Within r2SCAN meta-GGA, IrRhZn4Si2 (P-6m2) is found to have a ρ$_{ab}$ (phonon-limited, 300 K) of 9.370 uOhm cm, a c-axis ρ$_e$-ph at 300 K of 67.69 uOhm cm, an electron-phonon coupling constant λ of 0.352 and an electronic MFP λ$_e$ (T = 300 K) of 13.27 nm.